DFT results

At the PBEsol level, Si: silicon with 3 C, 1 O and 1 H added, in charge state −1, structure 9bdbd8 shows an E − E_initial of -2.12 eV. At the r2SCAN level, HfO2: polar orthorhombic HfO2 with 4 C and 1 N added, and 3 O removed, in charge state +1, structure 7e15a9 shows an E − E_initial of -1.13 eV. According to PBEsol, GaN: the GaN(10−10) surface with 1 Ga and 4 H added, structure 94a576 has an E − E_initial of -2.49 eV. At the PBEsol level, Ge: the Ge(001) surface with 1 Cl, 1 Ge, 1 S and 2 H added, structure 9dbd83 shows an E − E_initial of -0.18 eV. At the PBEsol level, SiO2: α-quartz with 1 F, 2 Ge and 2 O added, and 2 Si removed, in charge state −1, structure 5f444b shows an E − E_initial of -2.61 eV.